First-principles data

Sr₃Mg₂CoO₆ (space group C2)
functional: hybrid DFT (HSE06)
formation energy: -2.49 eV/atom

In2TeS4 (space group C2/m)
functional: r2SCAN+D3(BJ)
formation energy: -0.54 eV/atom

Pb₃Sn₃S₄Se₂ (space group P3m1)
functional: DFT (r2SCAN)
formation energy: -0.55 eV/atom

La₂SeO₅ (space group Aem2)
functional: HSE06+D3(BJ)
formation energy: -2.68 eV/atom

RbAsTe₂ (space group R3m)
functional: DFT (r2SCAN)
formation energy: -0.46 eV/atom

KCuTe (space group P6₃/mmc)
functional: BEEF-vdW
formation energy: -0.63 eV/atom

Ba₂CdTeO₆ (space group R-3)
functional: r2SCAN+D3(BJ)-ATM
formation energy: -2.22 eV/atom

MgCdSe₂ (space group R3m)
functional: DFT (r2SCAN)
formation energy: -1.11 eV/atom